First-principles data

first-order saddle point along the gas-phase oxidative-addition pathway from Rh(CH2CHCH2)(CO)2 + HBr to RhH(CH2CHCH2)Br(CO)2, singlet path by ωB97X-D3(BJ) -> Br-H distance (breaking bond) 1.57 Å, Br-H Mayer bond order (breaking bond) 0.64, Rh-Br distance (forming bond) 2.72 Å, Rh-Br Mayer bond order (forming bond) 0.41, Rh-H distance (forming bond) 1.78 Å, Rh-H Mayer bond order (forming bond) 0.30